{"formula": "Si2N2O (amorphous)", "case": "one H2 molecule, one amorphous cell, at its Si5N3O2 ring bottleneck, nearest atom 1.5 Å from the center in the gas-free matrix, minimum penetrant–matrix distance H–O 1.89 Å", "xc": "rev-vdW-DF2 on r²SCAN+rVV10 geometries", "remark": "not checked against measurements; a learned potential made the glass", "activation energy of permeability (peak of the lowest-barrier path across the glass, gas-phase reference) [eV]": 1.93, "diffusion energy barrier ΔE_diff (top of the easiest pathway through the glass, with the lowest-energy site as zero) [eV]": 1.98}
{"formula": "a-SiOC (9 at.% C, H-free, Si42C10O64 supercell)", "case": "one HF molecule", "xc": "rev-vdW-DF2 on r²SCAN+rVV10 geometries", "remark": "not checked against measurements; the glass is a bond-switching model; for the intact gas, which may also react with the glass; in some cells a lower path may be missing, or one of the path's saddles is unconfirmed, so the barrier may be too low", "median permeation barrier over 5 cells (highest point on the lowest-barrier path through the glass, relative to the free gas) [eV]": -0.10, "median migration energy Em of 5 model cells (deepest site to the peak of the lowest-barrier path across the glass) [eV]": 0.43}
{"formula": "amorphous SiO2 (low density)", "case": "one Kr atom, at one cell's limiting aperture, a ring window of 8 Si and 8 O atoms, centered 2.36 Å from the closest atom of the undeformed glass, nearest contact Kr–O 2.78 Å", "xc": "PBE0-D3(BJ) on r²SCAN+rVV10 geometries", "remark": "not checked against measurements; the glass is a bond-switching model", "activation energy of permeability (peak of the lowest-barrier path across the glass, gas-phase reference) [eV]": 1.05, "diffusion energy barrier ΔE_diff (top of the easiest pathway through the glass, with the lowest-energy site as zero) [eV]": 1.33}
{"formula": "amorphous SiOCN (hydrogen content 11 at.%, cell composition Si40O40N18C10H14)", "case": "one He atom, at the diffusion bottleneck of one supercell, ring containing 11 Si, 2 C, 2 N and 7 O, centred 2.25 Å from the nearest atom of the undistorted network, closest approach He···H 2.28 Å", "xc": "rev-vdW-DF2 on r²SCAN+rVV10 geometries", "remark": "not checked against measurements; the glass is a bond-switching model", "activation energy of permeability (peak of the lowest-barrier path across the glass, gas-phase reference) [eV]": 0.03, "diffusion energy barrier ΔE_diff (top of the easiest pathway through the glass, with the lowest-energy site as zero) [eV]": 0.08}
{"formula": "a-SiC:H (42 at.% H, Si40C44H60)", "case": "one N2 molecule, in one cell's bottleneck window, ringed by 9 silicon and 9 carbon atoms, centered 1.45 Å from the nearest atom of the unperturbed matrix, closest approach 1.95 Å between nitrogen and hydrogen", "xc": "r²SCAN on r²SCAN+rVV10 geometries", "remark": "not checked against measurements; the glass is a bond-switching model", "activation energy of permeability (peak of the lowest-barrier path across the glass, gas-phase reference) [eV]": 2.34, "diffusion energy barrier ΔE_diff (top of the easiest pathway through the glass, with the lowest-energy site as zero) [eV]": 2.00}
{"formula": "phosphosilicate glass (P/Si molar ratio 0.125, simulated as Si32P4O74)", "case": "one Ne atom, one amorphous cell, at its Si9P1O10 ring bottleneck, nearest atom 2.21 Å from the center in the gas-free matrix, minimum penetrant–matrix distance Ne–O 2.49 Å", "xc": "r²SCAN on r²SCAN+rVV10 geometries", "remark": "not checked against measurements; the glass is a bond-switching model", "activation energy of permeability (peak of the lowest-barrier path across the glass, gas-phase reference) [eV]": 0.36, "diffusion energy barrier ΔE_diff (top of the easiest pathway through the glass, with the lowest-energy site as zero) [eV]": 0.42}
{"formula": "a-SiCN:H with 39 at.% H (modeled as Si36N22C28H54)", "case": "one CO2 molecule, single-cell bottleneck, center-to-nearest-atom distance 1.9 Å in the pristine glass, closest approach 2.02 Å between C and H", "xc": "r²SCAN+rVV10", "remark": "not checked against measurements; the glass is a bond-switching model; for the intact gas, which may also react with the glass", "activation energy of permeability (peak of the lowest-barrier path across the glass, gas-phase reference) [eV]": 0.13, "diffusion energy barrier ΔE_diff (top of the easiest pathway through the glass, with the lowest-energy site as zero) [eV]": 0.50, "ZPE correction to the permeation barrier [eV]": 0.03}
{"formula": "Si3N4 (amorphous)", "case": "one Ne atom", "xc": "PBE0-D3(BJ) on r²SCAN+rVV10 geometries", "remark": "not checked against measurements; a learned potential made the glass; in some cells the top is approximate, as no saddle converged", "median permeation barrier over 5 cells (highest point on the lowest-barrier path through the glass, relative to the free gas) [eV]": 4.49, "median migration energy Em of 5 model cells (deepest site to the peak of the lowest-barrier path across the glass) [eV]": 4.10}